Computed values

Within HISS, LiCdAlTe3 (Cm) is found to have an average electron effective mass of 0.22 mₑ.

Within PBEsol+U, NaCuAl2O4 (R-3m) ((1+1) SL) is found to have an average electron effective mass of 0.43 mₑ.